Task: estimate the GGA-PBEsol result for an aluminum-for-cobalt substitution in CoRh₂W (space group #38) (1/8 substitution).
Answer: DOS near EF (about ±0.4 eV) 0.729 states/eV per atom, spin polarization P close to the Fermi level -1.54 %, M_tot per cell 2.832 μB and largest single-site spin moment (m_max) 0.568 μB

Q: What does LAK give for Mg₂Pt₃Si (space group #166) (remark: doubtful: the average over energy may be far from the value at the Fermi level itself, and can even change the other way)?
A: The DOS near EF (about ±0.4 eV) is 0.243 states/eV per atom.

Q: What does WC give for Al₃CaFe₂ (space group #63)?
A: The DOS near EF (about ±0.4 eV) is 0.690 states/eV per atom, the spin polarization P close to the Fermi level is -26.67 % and the largest single-site spin moment (m_max) is 1.598 μB.

Task: estimate the BEEF-vdW result for neutral antisite silver on the copper sublattice (site 1 of 3) in Ag₂CaCu₉ (space group #12) (supercell size: 36 atoms).
Answer: DOS near EF (about ±0.4 eV) 0.320 states/eV per atom